Calculated properties

In3Al2GaZn3O12 (Cm) | PBE (remark: doubtful: it includes the strain energy of another functional's geometry) | formation energy referenced to the R3m phases of InGaZnO4 and InAlZnO4: -3.767 meV/atom